Calculated properties

Task: estimate the r2SCAN result for a (010) slab of scandium nickel silicide (Sc3NiSi3) [C2/m] (Sc3NiSi3 termination above Sc3NiSi3).
Answer: E_surf 2.00 J/m2

Task: estimate the HSE06 result for Al on Si's site next to interstitial H in ZrSiO4 [I41/amd] (remark: shallow levels aren't counted).
Answer: maximum stable charge 1 e and lowest stable net charge -2 e

Q: What does r2SCAN give for the (001) surface of CaSe2O5 [Pbca] (ending in O over O)?
A: The calculated band gap energy at the crystal face is 3.94 eV.

Task: estimate the HSE06 result for the O self-interstitial in magnesium zinc oxide (Mg3ZnO4) [Cmmm].
Answer: (1+/0) donor level above the valence band 0.39 eV, (1+/0) donor level below the conduction band 4.90 eV, (0/2−) transition level above the valence band 4.41 eV and (0/2−) transition level below the conduction band 0.88 eV